Formula & Symmetry & Functional & Aggregate shear-wave velocity VS [km s⁻¹] & Elastic-constant Debye temperature TD [K] \\
\hline
NiRu3Al4 & Im-3m, #229 & GGA-PBEsol & 3.851 & 544.9 \\
In3AlGa2N6 & P31m & GFN1-xTB (tight binding) & 2.572 & 348.1 \\
ordered In0.75Ga0.25P0.5As0.5 & Pm, #6 & PET-OMAD-S (machine-learned potential) & 2.384 & 269.7 \\
Ru2IrAg & Pmmm, #47 & GGA-PBE & 2.861 & 384.6 \\